Computed values

Crystal & Method & log₁₀(p/cm⁻³) & log₁₀(solubility/cm⁻³) & Supersaturation of the dopant [eV] \\
\hline
Si, doped with 10^19.82 cm⁻³ Ga, grown at 1200 °C & r2SCAN & 19.82 & 20.51 & -0.350 \\